Calculated properties

orthorhombic SrN6 (001)/B2 TlCl (110) / r²SCAN+rVV10 / work of separation W_sep 0.321 J m-2 / shortest film–substrate distance 2.70 Å / interface dipole (ID) 1.29 eV
tetragonal Ba3In2O6 (001)/cubic CsF (100) / r²SCAN+rVV10 / work of separation W_sep 0.824 J m-2 / shortest film–substrate distance 2.71 Å / interface dipole (ID) 1.01 eV
body-centered cubic Nb (111)/hexagonal Sc2O2S (0001) / r²SCAN+rVV10 / shortest film–substrate distance 2.03 Å / interface dipole (ID) 0.535 eV
rhombohedral RbDyO2 (10-14) on top of cubic CsBr (110) / r²SCAN+rVV10 with HSE06 band edges (remark: 4f levels left out) / band offset VBM(RbDyO2) − VBM(CsBr) 1.08 eV / band offset CBM(RbDyO2) − CBM(CsBr) 0.547 eV
trigonal CaCd2Sb2 (0001)/α-Li2O (111) / r²SCAN+rVV10 / work of separation W_sep 0.469 J m-2 / shortest film–substrate distance 2.35 Å / interface dipole (ID) 1.61 eV
I4/mmm In(101) on P63/mmc Hf2S(0001), fit 4 / r²SCAN+rVV10 / work of separation W_sep 2.78 J m-2 / shortest film–substrate distance 3.08 Å / contact potential difference Φ(In) − Φ(Hf2S) -0.515 eV
cubic TiN (100)/hexagonal Zr (10-10) / r²SCAN+rVV10 / work of separation W_sep 2.95 J m-2 / shortest film–substrate distance 2.19 Å / contact potential difference Φ(TiN) − Φ(Zr) -0.954 eV
Mg4TiN4 (space group Cmcm) / r2SCAN / crystal density 3.05 g/cm³ / E_compound − E_competing phases 123 meV atom⁻¹ / cohesive energy (E_coh) 4.49 eV/atom
orthorhombic GeS (100) on top of monoclinic ScAl3N4 (010) [wurtzite (11-20)], lattice match 2 / r²SCAN+rVV10 with HSE06 band edges / band offset VBM(GeS) − VBM(ScAl3N4) 2.13 eV / band offset CBM(GeS) − CBM(ScAl3N4) -1.22 eV
1L-Mo0.25W0.75Se2/1L-WSi2N4 / r²SCAN+rVV10 with HSE06 band edges / band offset CBM(Mo0.25W0.75Se2) − CBM(WSi2N4) -0.617 eV
hexagonal MnTe (10-10) on top of cubic Si (111), lattice match 3 / r²SCAN+rVV10 with HSE06 band edges / band offset VBM(MnTe) − VBM(Si) 0.0744 eV / band offset CBM(MnTe) − CBM(Si) 0.0238 eV
R-3m NaInS2(10-11) on Pnnm InS(010) / r²SCAN+rVV10 / work of separation W_sep 0.701 J m-2 / shortest film–substrate distance 2.54 Å / interface dipole (ID) -1.72 eV
C2/c Nb2O5(100) on C2/m Ca3V2O8(100) / r²SCAN+rVV10 with HSE06 band edges / band offset VBM(Nb2O5) − VBM(Ca3V2O8) -0.0962 eV / band offset CBM(Nb2O5) − CBM(Ca3V2O8) -0.992 eV
Fe3Tc gate electrode on a-Al2O3 / r2SCAN (remark: a learned potential made the glass; this method failed a lab check: effective work function on HfO₂) / EWF 4.32 eV
P63/mmc Mg(0001) on P63/mmc Ho(0001) / r²SCAN+rVV10 / work of separation W_sep 1.88 J m-2 / shortest film–substrate distance 3.16 Å / contact potential difference Φ(Mg) − Φ(Ho) 0.518 eV
trigonal Cs2PtC2 (11-20) on top of monoclinic Nb2O5 (111) / r²SCAN+rVV10 with HSE06 band edges / band offset VBM(Cs2PtC2) − VBM(Nb2O5) 3.92 eV / band offset CBM(Cs2PtC2) − CBM(Nb2O5) 1.33 eV
hexagonal PbI2 (0001) [4H polytype] on top of cubic Ge (110), lattice match 2 / r²SCAN+rVV10 with HSE06 band edges / band offset VBM(PbI2) − VBM(Ge) -1.97 eV / band offset CBM(PbI2) − CBM(Ge) -0.443 eV
rhombohedral Y2Hf2N3 (space group #166) / r2SCAN / E_compound − E_competing phases 40 meV atom⁻¹ / cohesive energy (E_coh) 6.72 eV/atom / electronic density of states at the Fermi level N(E_F) 0.32 per eV per atom
cubic YSe (100)/orthorhombic Cu2ZnSiS4 (010) contact / r²SCAN+rVV10 with HSE06 band edges (remark: this method failed a lab check: a barrier's change between two metals on one substrate) / Schottky barrier Φ_n 0.453 eV / Schottky barrier Φ_p 2.25 eV
tetragonal Sn (100)/cubic MgAg (110), lattice match 2 / r²SCAN+rVV10 / work of separation W_sep 1.39 J m-2 / shortest film–substrate distance 2.94 Å / contact potential difference Φ(Sn) − Φ(MgAg) -0.137 eV
cubic CaS (100)/trigonal Pr2O2S (01-11) / r²SCAN+rVV10 / work of separation W_sep 1.04 J m-2 / shortest film–substrate distance 2.31 Å / interface dipole (ID) 0.0259 eV
scheelite HfGeO4 (001)/cubic BaS (100) / r²SCAN+rVV10 / work of separation W_sep 0.751 J m-2 / shortest film–substrate distance 2.18 Å / interface dipole (ID) 1.26 eV
cubic Ca3BiN (100)/M-LiTa3O8 (010) / r²SCAN+rVV10 / work of separation W_sep 2.45 J m-2 / shortest film–substrate distance 1.88 Å / interface dipole (ID) -2.14 eV
(Mo,Ti)O_x-inserted amorphous SiO2/HfO2 (inserted cations: 75% Mo, 25% Ti) / r2SCAN (remark: a learned potential made the glass) / Δt (thickness added to the stack) 4.05 Å / relative energy per cation (crystalline oxide = 0) -0.056 eV